Calculated properties

Task: estimate the DFT (r2SCAN) result for BaSr2WO6 (I-4, no. 82).
Answer: formation energy -3.0 eV per atom

Q: What does DFT (r2SCAN) give for Lu2U4O13 (C2/m)?
A: The density is 11.04 g/cm³ and the cohesive energy is 7.10 eV/atom.